B3 AlSb, (110) surface plane, 8.7 Å thick layer
functional: GGA-PBE
E_vac − E_CBM: 4.2 eV
expt.: electron affinity 3.65 eV (single crystal, (110) face, photoelectric threshold minus gap)

Al2GaIn3P6 (P1)
functional: HSE
computed E_gap: 2.2 eV

ordered Sn0.5Ge0.5O2 (Cmmm)
functional: r²SCAN+rVV10
computed E_gap: 1.9 eV

NbP (I41md), (110) surface plane, 7.1 Å thick layer
functional: rev-vdW-DF2
remark: doubtful: it includes the strain energy of another functional's geometry
surface formation energy: 2.5 J/m^2

In2GaSb3 (I-4m2), (100) surface, 9.2 Å film
functional: r²SCAN
E_vac − E_VBM: 4.8 eV

NbPS (Immm), (001) surface plane, 18.0 Å thick layer
functional: GGA-PBE
electronic DOS in a window of about ±0.2 eV centered on the Fermi energy: 0.431 states/eV per atom

SnPdAg2 (P21/m)
functional: GGA-PBEsol
minimum atomic pair distance r_min: 2.757 angstrom

HfZn2O4 (I41/amd), P substituting for O, 1 out of 16
functional: PW91
remark: doubtful
net spin magnetisation per cell: 0.333 Bohr magnetons
highest spin moment of any atom: 0.080 Bohr magnetons